Formula & Space group & Functional & Result \\
\hline
Pd$_{6}$LaSb$_{3}$ & P1, #1 & r2SCAN & EFG tensor eigenvalue V$_{zz}$ for La 5.54 ×10²¹ V/m²; La quadrupolar asymmetry parameter η$_{Q}$ 0.85; size of the La NMR quadrupolar coupling C$_{Q}$ 27.6 MHz; highest zero-field quadrupole resonance frequency of the La nuclei 5.45 MHz \\
Pt$_{2}$RhYGe$_{2}$ & P-3m1, #164 & r2SCAN & EFG tensor eigenvalue V$_{zz}$ for Y -2.03 ×10²¹ V/m²; Y quadrupolar asymmetry parameter η$_{Q}$ 0.00; EFG tensor eigenvalue V$_{zz}$ for Ge 9.44 ×10²¹ V/m²; Ge quadrupolar asymmetry parameter η$_{Q}$ 0.00; size of the Ge NMR quadrupolar coupling C$_{Q}$ 44.7 MHz; highest zero-field quadrupole resonance frequency of the Ge nuclei 7.45 MHz \\
CeCsSeF$_{2}$ & Cmcm, #63 & r²SCAN+rVV10 & EFG tensor eigenvalue V$_{zz}$ for Cs -4.29 ×10²¹ V/m²; Cs quadrupolar asymmetry parameter η$_{Q}$ 0.16; size of the Cs NMR quadrupolar coupling C$_{Q}$ 0.356 MHz; highest zero-field quadrupole resonance frequency of the Cs nuclei 0.076 MHz; EFG tensor eigenvalue V$_{zz}$ for Se -5.92 ×10²¹ V/m²; Se quadrupolar asymmetry parameter η$_{Q}$ 0.11 \\
Ni$_{2}$Ti$_{2}$Sc & P4/mbm, #127 & r2SCAN & EFG tensor eigenvalue V$_{zz}$ for Sc 6.85 ×10²¹ V/m²; Sc quadrupolar asymmetry parameter η$_{Q}$ 0.00; size of the Sc NMR quadrupolar coupling C$_{Q}$ 36.4 MHz; highest zero-field quadrupole resonance frequency of the Sc nuclei 7.81 MHz; EFG tensor eigenvalue V$_{zz}$ for Ti 2.20 ×10²¹ V/m²; Ti quadrupolar asymmetry parameter η$_{Q}$ 0.06 \\